First-principles data

| Compound | Space group | System | Theory | Remark | Result |
|---|---|---|---|---|---|
| tetragonal ordered GeTe₀.₈Se₀.₂ | I4/mmm, no. 139 | neutral vacancy on the Se sublattice, Se-rich growth conditions | r²SCAN+rVV10 | Another defect let the crystal relax to a form that is 18 meV per atom lower, so the crystal is unstable at 0 K, and these numbers are for the undistorted form | unrelaxed formation energy 2.85 eV; change of net moment 0.0 μB |
| tetragonal Se4 Ti5 | I4/m, no. 87 | neutral vacancy on the Ti sublattice, Wyck. 8h, x/a = 0.31, y/b = 0.38, z/c = 0, Ti-rich chemical potentials | r2SCAN meta-GGA | - | unrelaxed formation energy 1.29 eV; change of net moment 2.1 μB |
| E-phase Mg₃Cr₂Al₁₈ | - | neutral vacancy on the Al sublattice, 96g site at (0.06, 0.06, 0.33), under Al-rich conditions | r2SCAN meta-GGA | - | unrelaxed formation energy 1.01 eV; change of net moment -0.1 μB |
| tetragonal Al1 Ga2 Sb3 | I4̄m2, no. 119 | neutral vacancy on the Sb sublattice, Wyckoff 2c, x = 0, y = 0.5, z = 0.25, antimony-rich | r²SCAN+rVV10 | ends as Ga on Sb's site beside a vacancy of Ga | unrelaxed formation energy 3.98 eV |
| tetragonal Cu1 Ga1 Hg2 Te4 | I4̄2m, no. 121 | neutral vacancy on the Cu sublattice, Cu-rich growth conditions | r²SCAN+rVV10 | - | unrelaxed formation energy 0.32 eV |
| Ca3SbO6 | R-3 | neutral O vacancy, site 18f at 0.03 0.19 0.4, O-rich | r2SCAN meta-GGA | - | unrelaxed formation energy 1.42 eV; change of net moment -2 μB |
| D024 TiPd₃ | P6₃/mmc, no. 194 | neutral vacancy on the Pd sublattice, 6g site at (0.5, 0, 0), under Pd-rich conditions | r2SCAN meta-GGA | - | unrelaxed formation energy 2.17 eV; change of net moment 0.0 μB |
| monoclinic Al2 Ca1 O4 | P2₁/m, no. 11 | neutral vacancy on the Al sublattice, Wyckoff 2e, x = 0.84, y = 0.25, z = 0.89, aluminum-rich growth conditions | r2SCAN meta-GGA | - | unrelaxed formation energy 13.34 eV; change of net moment 3 μB |
| orthorhombic O4 Sr1 Y2 | Pnma, no. 62 | neutral vacancy on the O sublattice, Wyckoff 4c, x = 0.37, y = 0.25, z = 0.52, oxygen-rich | r2SCAN meta-GGA | - | unrelaxed formation energy 7.17 eV; change of net moment 0.0 μB |
| cubic Hf3 Nb1 O1 | Pm3̄m, no. 221 | neutral vacancy on the Hf sublattice, Hf-rich growth conditions | r2SCAN meta-GGA | - | unrelaxed formation energy 2.52 eV; change of net moment 0.0 μB |
| orthorhombic C4 Ni1 Sc3 | Immm, no. 71 | neutral vacancy on the C sublattice, C-rich growth conditions | r2SCAN meta-GGA | - | unrelaxed formation energy 1.98 eV; change of net moment 0.0 μB |
| ErCo2Si2 | I4/mmm | neutral Er vacancy, Er-rich | r2SCAN meta-GGA | - | unrelaxed formation energy 4.84 eV; change of net moment without 4f moments 0.0 μB |
| orthorhombic N1 Y3 Zn1 | Pnma, no. 62 | neutral vacancy on the N sublattice, N-rich growth conditions | r2SCAN meta-GGA | - | unrelaxed formation energy 4.74 eV |
| triclinic Ca1 Li1 O9 P3 | P1̄, no. 2 | neutral vacancy on the Ca sublattice, Ca-rich growth conditions | r2SCAN meta-GGA | - | unrelaxed formation energy 13.40 eV; change of net moment 2 μB |
| monoclinic ordered Sc₀.₂₅Al₀.₇₅N | Cm, no. 8 | neutral vacancy on the Al sublattice, lattice site 2a (0.75 0 0.42), μ_Al at the Al-rich limit | r2SCAN meta-GGA | - | unrelaxed formation energy 10.16 eV; change of net moment 3 μB |
| Hf3Co2Si3 | Cmcm | neutral Hf vacancy, site 4c at 0 0.13 0.25, Hf-rich | r2SCAN meta-GGA | - | unrelaxed formation energy 4.12 eV; change of net moment -1.3 μB |